When Cd$_{\mathrm{Sc}}$ in wolframite-type O$_{4}$ScTa (P2/c, no. 13) (1 in 4) is calculated with DD-PBE0, the total magnetization of the cell is 1 μB and the largest on-site spin moment is 0.223 μB. We ran r²SCAN on Mn substituting for Rh in InRhF6 (R-3) (1 in 4) (remark: doubtful) and found that its total magnetization of the cell is 3.999 μB. When Mn$_{\mathrm{Ti}}$ in SnTi$_{3}$ (Pm$\bar{3}$m, no. 221) (1 in 24) is calculated with BEEF-vdW (remark: doubtful: the result may owe much to the strain of another method's geometry), the total magnetization of the cell is 2.158 μB. We ran r²SCAN on Zn$_{\mathrm{Cu}}$ in Cu$_{2}$MnS$_{4}$Zr (Fmm2, no. 42) (1 in 8) (remark: doubtful) and found that its total magnetization of the cell is 0.000 μB and its largest on-site spin moment is 4.145 μB.